Calculated properties

At the RPBE on rescaled r2SCAN geometries level, a freestanding 1.24 nm thick membrane with (111) surface orientation, made of TiSi2 [No. 70] (a < b < c setting, 20 atomic layers, Si-terminated on both faces with the cut 0.28 Å above the next Si layer, ordered H adlayer of 4.4 atoms/nm² on the top face, 300 K, current along [1-10]) (remark: not checked against measurements) shows a ballistic conductance per width of 5.11 G₀/nm, a ballistic conductance per cross-sectional area of 0.316 ×10¹⁵ S/m², a ratio to the bulk's ballistic conductance per area of 0.515 and a ratio to the bulk's conductivity (at the same constant relaxation time) of 0.235.
According to RPBE on rescaled r2SCAN geometries, a freestanding 0.5 nm thick membrane with (100) surface orientation, made of Al2Sc [No. 227] (5 atomic layers, Al-terminated on both faces, 300 K, current along the less conductive in-plane <110> axis) (remark: not checked against measurements) has a ballistic conductance per width (Fermi level shifted by -0.2 eV) of 4.10 G₀/nm, a ballistic conductance per width (Fermi level shifted by -0.1 eV) of 3.71 G₀/nm, a ballistic conductance per width (Fermi level shifted by +0.1 eV) of 2.04 G₀/nm and a ballistic conductance per width (Fermi level shifted by +0.2 eV) of 2.03 G₀/nm.
At the RPBE on rescaled r2SCAN geometries level, a freestanding 0.65 nm thick membrane with (0001) surface orientation, made of Os [No. 194] (slab of 3 atomic layers, ordered N adlayer (7.7 atoms/nm²) on the top surface, 300 K, transport along [1-100]) (remark: not checked against measurements) shows a ballistic conductance per width of 10.7 G₀/nm, a ballistic conductance per cross-sectional area of 1.26 ×10¹⁵ S/m², a ratio to the bulk's ballistic conductance per area of 1.13, a ratio to the bulk's conductivity (at the same constant relaxation time) of 0.680 and a ratio to the clean film's ballistic conductance (along the same crystal direction) of 0.877.
At the PBEsol on rescaled r2SCAN geometries level, a free-standing 1.87 nm thick (01-11) film of Ta2N [P-3m1] (24 atomic layers, both faces Ta-terminated and cut 0.18 Å above the next N layer, 300 K, current along [2-1-10]) (remark: not checked against measurements) shows a ballistic conductance per width (Fermi level shifted by -0.2 eV) of 11.1 G₀/nm, a ballistic conductance per width (Fermi level shifted by -0.1 eV) of 13.0 G₀/nm, a ballistic conductance per width (Fermi level shifted by +0.1 eV) of 15.4 G₀/nm and a ballistic conductance per width (Fermi level shifted by +0.2 eV) of 15.3 G₀/nm.